At the GGA-PBE level, TaLaBa2O6 in No. 25 (remark: doubtful: it includes the strain energy of another functional's geometry) shows a formation energy of -3.01 eV/atom. According to r²SCAN, RhMo2 in No. 225 (remark: doubtful: it includes the strain energy of another functional's geometry) has a formation energy of 0.79 eV/atom. At the GGA-PBE level, CoPd3Se2Te2 in No. 156 shows a formation energy of -0.23 eV/atom. According to GGA-PBEsol, AgHf2 in No. 139 has a formation energy of -0.14 eV/atom. According to GGA-PBEsol, ZrHfGe2O8 in No. 25 has a formation energy of -2.46 eV/atom. At the MACE-MPA-0 (machine-learned potential) level, AlGa4InP6 in No. 156 shows a formation energy of -0.41 eV/atom. At the LAK level, GeSiO4 in R-3m (remark: doubtful: it includes the strain energy of another functional's geometry) shows a formation energy of -2.33 eV/atom. According to r²SCAN, BaTi2SnO6 in P4/mmm (remark: doubtful: it includes the strain energy of another functional's geometry) has a formation energy of -2.91 eV/atom.